With r2SCAN, we obtain for rhombohedral Th₃NpN₆ in R-3 a theoretical band gap of 1.83 eV. Calculations on cubic Nb₄Re₂N in Fd-3m with r2SCAN yield a theoretical band gap of 0.00 eV. Calculations on Ruddlesden–Popper Ba₃Zr₂O₇ with G0W0 with spin-orbit coupling yield a theoretical band gap of 5.21 eV. Calculations on tetragonal MgHgZn₂Se₄ in I-42m with DD-RSH-CAM with spin-orbit coupling yield a theoretical band gap of 2.35 eV.